Computed values

Within r2SCAN+rVV10, Tl2GeIBrCl2 in I4mm is found to have a formation energy per atom of -0.9 eV/atom. Within DFT-r2SCAN, Y6GeSe5 in C2/m is found to have a shear modulus of 46.0 GPa, a Young's modulus of elasticity of 115 GPa, a Poisson's coefficient ν of 0.26, a ρ_calc of 5.70 g/cm3, a K of 78.7 GPa and a universal anisotropy of 1.2.